| Formula | Space group | Case | Functional | Remark | Result |
|---|---|---|---|---|---|
| Mn2SSe | P3m1 | - | PBEsol | not the ground state | total magnetic moment per atom 2.45 μB/atom |
| GeSi$_2$O$_6$ | C2 | -2.4% axial strain in the [001] direction | PBE | doubtful | directional harmonic mean hole mass ⟨1/m$_h$*⟩⁻¹ 3.266 m_e |